Simulation summary

* LaTiSbO6 in No. 149: r2SCAN compression modulus 145 GPa
* Ca2CuIn3 in No. 8: r2SCAN shear modulus G 29 GPa, elastic modulus (E) 72 GPa
* Hf2Sn in No. 194: r2SCAN V/N 21.3 A^3/atom
* CuMg14ZnO16 in No. 47: r2SCAN+U shear modulus G 122 GPa, elastic modulus (E) 296 GPa
* Cu2ZnSiSeS3 in Cm: r2SCAN+rVV10 compression modulus 87 GPa
* inverse Heusler Fe2CoGa: r2SCAN compression modulus 172 GPa
* cubic ruthenium ditelluride: r2SCAN formation energy per atom -0.39 eV/atom [observed: formation enthalpy = -179 kJ/mol, or -0.618 eV/atom (pyrite type, 298 K)]
* YVO2(SeO3)2 in No. 14: r2SCAN compression modulus 32 GPa